First-principles data

formula; system; theory; remark; shortest nonbonded distance from adsorbate H to surface Pt [Å]; largest change in C-H bond length on adsorption [Å]
Pt(111) with adsorbed SiH3(NiPr2) and no other surface species or termination layer; non-dissociative adsorption, θ = 0.94 nm⁻²; r2SCAN+rVV10; at best metastable, as a reacted form is lower in r2SCAN+rVV10; 2.42; 0.013